Computed values

1. Cu2InGa4 (C2/m), on the lattice of Ag2InGa4: PBEsol average DOS within approximately ±0.2 eV of the Fermi level 0.383 states/eV per atom
2. hexagonal Cr<sub>2</sub>N, at 12 GPa: TASK average DOS within approximately ±0.2 eV of the Fermi level 0.959 states/eV per atom
3. RePd5Pb (P4/mmm): v2-sregTM average DOS within approximately ±0.2 eV of the Fermi level 0.967 states/eV per atom
4. MnIrCoSn (No. 216): r2SCAN average DOS within approximately ±0.2 eV of the Fermi level 0.271 states/eV per atom, mean carrier speed at the Fermi energy 6.548 10⁵ m/s, spin polarisation near the Fermi level 61.79 %, largest atomic spin magnetic moment 3.542 μ_B
5. In<sub>3</sub>PtAu<sub>2</sub> (No. 123), on the lattice of Mg3PtAu2: HSE03 average DOS within approximately ±0.2 eV of the Fermi level 0.198 states/eV per atom
6. Sn<sub>4</sub>GeSiC<sub>2</sub> (No. 6), at 2 GPa: TM average DOS within approximately ±0.2 eV of the Fermi level 0.226 states/eV per atom
7. La<sub>3</sub>In<sub>4</sub>Ge<sub>2</sub> (No. 12): SCAN+rVV10 average DOS within approximately ±0.2 eV of the Fermi level 0.360 states/eV per atom
8. HfZrS<sub>3</sub>Te (No. 156): rev-vdW-DF2 average DOS within approximately ±0.2 eV of the Fermi level 0.270 states/eV per atom
9. Hf<sub>2</sub>BiSb<sub>3</sub> (No. 42): MS1 average DOS within approximately ±0.2 eV of the Fermi level 0.281 states/eV per atom
10. RhCu<sub>7</sub> (No. 225): r2SCAN average DOS within approximately ±0.2 eV of the Fermi level 0.437 states/eV per atom
11. VMo5N3 (P3m1): mBEEF average DOS within approximately ±0.2 eV of the Fermi level 0.612 states/eV per atom
12. Sr<sub>2</sub>Au<sub>6</sub>In (No. 225): PBEsol+SOC (remark: doubtful) average DOS within approximately ±0.2 eV of the Fermi level 0.271 states/eV per atom
13. La3LuIn4 (P4/mmm): BLYP average DOS within approximately ±0.2 eV of the Fermi level 0.624 states/eV per atom
14. Ti3MoC3N (R3m), -2.25% biaxial strain in the (10-10) plane, other dimensions held: PBEsol average DOS within approximately ±0.2 eV of the Fermi level 0.353 states/eV per atom, E(ε) − E(0) 24.02 meV atom⁻¹, direction-averaged in-plane stress σ<sub>ip</sub> (positive for tension) -18.43 GPa
15. Na<sub>2</sub>LiFeH<sub>6</sub> (No. 164): LDA average DOS within approximately ±0.2 eV of the Fermi level 0.648 states/eV per atom, spin polarisation near the Fermi level -100 %, largest atomic spin magnetic moment 1.013 μ_B
16. W<sub>3</sub>VCrN<sub>5</sub> (No. 160), at 3 GPa: HSE06 (remark: not the ground state) average DOS within approximately ±0.2 eV of the Fermi level 0.259 states/eV per atom, spin polarisation near the Fermi level 9.12 %, largest atomic spin magnetic moment 2.575 μ_B
17. In<sub>7</sub>Te (No. 225), +1.6% uniaxial strain along [111], other dimensions held: r2SCAN (remark: doubtful: the k-mesh, or the interpolation on it, may be too coarse) average DOS within approximately ±0.2 eV of the Fermi level 0.353 states/eV per atom
18. orthorhombic Ag<sub>3</sub>Sn, +1.5% shear strain between [010] and [001]: r2SCAN average DOS within approximately ±0.2 eV of the Fermi level 0.271 states/eV per atom, E(ε) − E(0) 0.362 meV atom⁻¹, shear stress τ 0.397 GPa
19. CuZn<sub>5</sub>Ga<sub>4</sub> (No. 166): r2SCAN average DOS within approximately ±0.2 eV of the Fermi level 0.245 states/eV per atom
20. Ba2PtCoSb2 (P-6m2): r2SCAN average DOS within approximately ±0.2 eV of the Fermi level 0.617 states/eV per atom, spin polarisation near the Fermi level -68.87 %, largest atomic spin magnetic moment 2.133 μ_B
21. AlNb<sub>4</sub>Mo<sub>5</sub> (No. 123): r2SCAN average DOS within approximately ±0.2 eV of the Fermi level 0.757 states/eV per atom
22. CaCuBi (No. 186): BLYP average DOS within approximately ±0.2 eV of the Fermi level 0.061 states/eV per atom
23. AgCo8 (I4/mmm): PBEsol average DOS within approximately ±0.2 eV of the Fermi level 0.980 states/eV per atom, spin polarisation near the Fermi level -67.90 %, largest atomic spin magnetic moment 1.634 μ_B, orbital contribution to the magnetic moment of the most magnetic element 0.076 μ_B
24. ZrAu<sub>2</sub>Al (No. 225): HSE06 average DOS within approximately ±0.2 eV of the Fermi level 0.258 states/eV per atom